First-principles data

With DD-PBE0, we obtain for substitutional N at the O site in a-InGaZnO with In:Ga:Zn = 1:3:2 (where the host O had one 1.87 Å bond to Ga and two bonds to In of 2.07 and 2.07 Å) (remark: a learned potential made the glass; not checked against measurements, and a related check on crystals missed; a single hole may be bound too weakly; one site in one model) a charge-state transition level (0/+) under the CBM of 2.52 eV, a charge-state transition level (-/0) under the CBM of 1.03 eV, a charge-state transition level (0/+) referenced to the VBM of 1.46 eV and a charge-state transition level (-/0) referenced to the VBM of 2.95 eV. With DD-PBE0, we obtain for two H at a single O vacancy site in amorphous In Ga Zn oxide with In, Ga and Zn in the atomic ratio 1:1:4 (avg. over sites) (remark: a learned potential made the glass; not checked against measurements) a charge-state transition level (0/2+) under the CBM of -0.03 eV and a (+2/0) charge transition level below the conduction band minimum, after any downhill hop in each charge state of 0.05 eV. Calculations on a substitutional fluorine impurity (F_O) in an amorphous oxide of Ga and Zn in the atomic ratio 1:5 (where the host O had one 1.81 Å bond to Ga and two bonds to Zn of 1.86 and 1.92 Å) with DFT-r2SCAN (remark: a learned potential made the glass; not checked against measurements; one site in one model; in a larger cell the conduction band may take its electrons; the ion has left its site, so it's more like an interstitial near a neutral vacancy) yield a charge-state transition level (-/+) under the CBM of -0.55 eV. With DD-PBE0, we obtain for a substitutional nitrogen impurity (N_O) in an amorphous oxide of In and Zn in the atomic ratio 1:1 (O position, pre-defect bond distances (Å): 1.95 (Zn), 2.07 (In), 2.08 (Zn), 2.14 (In)) (remark: a learned potential made the glass; not checked against measurements, and a related check on crystals missed; one site in one model) a charge-state transition level (-/+) under the CBM of 1.24 eV and a charge-state transition level (-/+) referenced to the VBM of 1.38 eV.